Computed values

[PBEsol] NbMo8 [I4/mmm], (001) plane strained biaxially by -1%: density of states within about 0.2 eV of the Fermi level = 0.560 states/eV per atom, energy relative to the unstrained cell = 5.240 meV/atom, mean in-plane stress, positive in tension = -5.487 GPa
[rev-vdW-DF2] 1T'-tantalum(IV) telluride, at 4.5 gigapascals: density of states within about 0.2 eV of the Fermi level = 0.363 states/eV per atom